crystal, space group, theory, mean Bader charge (Sr) [e], mean Bader charge (La) [e], mean Bader charge (N) [e]
La₂Sr₃N₄, "C2/m, no. 12", r²SCAN, 1.40, 1.59, -1.85